Computed values

Task: estimate the r²SCAN result for hafnium molybdenum nitride (Hf₃MoN₃) [R3m, rhombohedral] (external pressure of 1.5 GPa).
Answer: volume change -0.668 %

Q: What does PBEsol give for intermetallic Mn₂Fe₂Ni₃ [R3m, rhombohedral] (external pressure of 5 GPa)?
A: The volume change is -2.378 %.

Task: estimate the HSE06 result for YAB (YAl3B4O12) [R32] (at 12 GPa).
Answer: volume change -5.356 %

Q: What does r²SCAN+rVV10 give for Ge7SiC8 [R3m] (at 0.5 GPa)?
A: The volume change is -0.511 %.

Task: estimate the r²SCAN result for Rh2Pt3Cu2 [R3m] (at 16 GPa).
Answer: volume change -5.629 %

Task: estimate the r²SCAN result for indium silver cobalt antimonide (In₃Ag₂Co₂Sb₃) [P3m1, trigonal] (external pressure of 8 GPa).
Answer: volume change -8.123 %

Task: estimate the r²SCAN result for Ba4Zr3TiO12 [P4/mmm] (at 2 GPa).
Answer: volume change -1.159 %

Q: What does r²SCAN give for tin titanium selenide (SnTiSe₄) [P-42c, tetragonal] (external pressure of 1.5 GPa)?
A: The volume change is -6.521 %.